{"compound": "monoclinic Ge₄SSe₃", "space_group": "Pm", "system": "-1% equibiaxial strain in (001)", "method": "rev-vdW-DF2", "longest Ge bond length in the first coordination shell [Å]": 2.607, "perpendicular strain ε_⊥ along the (001) normal [%]": 0.331}